Simulation summary

crystal  system  functional  remark  mean Z*aa(Ca) [e]  avg. Ca Born effective charge (BEC, bb component) [e]  ⟨Z*cc⟩ of Ca [e]  mean Z*aa(Y) [e]  avg. Y Born effective charge (BEC, bb component) [e]  ⟨Z*cc⟩ of Y [e]
perovskite CaTiO3 with 1 Y for Ca and 1 Al for Ti in 8 formula units  one quasi-random cell, stress-free, space group P1, pseudocubic axes a ≤ b ≤ c  PBEsol on r²SCAN+rVV10 geometries  not checked against measurements  2.43  2.45  2.51  3.75  4.10  3.62